Formula & Symmetry & Functional & Result \\
\hline
In$_{4}$Al$_{2}$P$_{3}$Sb$_{3}$ & Cm & PBEsol & shortest In–X distance (X in the first shell) 2.546 Å; maximum first-shell bond length around indium 2.811 Å \\
AuCuIn$_{2}$O$_{4}$ & C2/m & PBEsol & shortest In–X distance (X in the first shell) 2.174 Å; maximum first-shell bond length around indium 2.198 Å \\
Sc3InAl2N6 & Cm & PBEsol & shortest In–X distance (X in the first shell) 2.210 Å; maximum first-shell bond length around indium 2.305 Å \\
ScInAl2N4 & P2/m & PBEsol & shortest In–X distance (X in the first shell) 2.245 Å; maximum first-shell bond length around indium 2.267 Å \\
Au$_{3}$InSb & P2/m & PBEsol & shortest In–X distance (X in the first shell) 2.725 Å \\
InAl$_{2}$N$_{3}$ & Cc & PBEsol & shortest In–X distance (X in the first shell) 2.128 Å; maximum first-shell bond length around indium 2.169 Å \\
In$_{2}$Ga$_{3}$AlP$_{6}$ & Cm & PBEsol & shortest In–X distance (X in the first shell) 2.507 Å; maximum first-shell bond length around indium 2.541 Å \\
AuIn$_{3}$ & C2/m & PBEsol & shortest In–X distance (X in the first shell) 2.797 Å; maximum first-shell bond length around indium 3.576 Å \\
ordered In$_{0.5}$Ga$_{0.5}$As & Cm & PBEsol & shortest In–X distance (X in the first shell) 2.598 Å; maximum first-shell bond length around indium 2.654 Å \\
ordered In$_{0.5}$Al$_{0.5}$As$_{0.875}$Sb$_{0.125}$ & Pm & PBE & shortest In–X distance (X in the first shell) 2.642 Å; maximum first-shell bond length around indium 2.813 Å \\
In3TeSeS & Cm, No. 8 & r²SCAN+D3(BJ) & shortest In–X distance (X in the first shell) 2.528 Å; maximum first-shell bond length around indium 2.839 Å \\
In$_{5}$AlAs$_{6}$ & Cm & r2SCAN & shortest In–X distance (X in the first shell) 2.615 Å; maximum first-shell bond length around indium 2.682 Å \\